Calculated properties

We ran transition-state theory on r2SCAN+rVV10 on a stepped W(110) surface with a single Al adatom at a close-packed step (remark: this method missed its lab check on barriers; the slab's magnetism may be an artefact) and found that its hop frequency per pathway for crossing the descending step at 25 °C is 0.00021 s⁻¹, its hop frequency per pathway for crossing the descending step at 100 °C is 0.43 s⁻¹, its hop frequency per pathway for crossing the descending step at 250 °C is 2600 s⁻¹ and its hop frequency per pathway for crossing the descending step at 400 °C is 320000 s⁻¹.
We ran transition-state theory on PBEsol with r2SCAN+rVV10's prefactor on a single Ta adatom at an A step (with a square microfacet) of Ir(111) (remark: the same calculation in r2SCAN+rVV10 missed its lab check on barriers) and found that its hop frequency per pathway for crossing the descending step at 25 °C is 3.5e-10 s⁻¹, its hop frequency per pathway for crossing the descending step at 100 °C is 8.8e-06 s⁻¹, its hop frequency per pathway for crossing the descending step at 250 °C is 0.94 s⁻¹ and its hop frequency per pathway for crossing the descending step at 400 °C is 570 s⁻¹.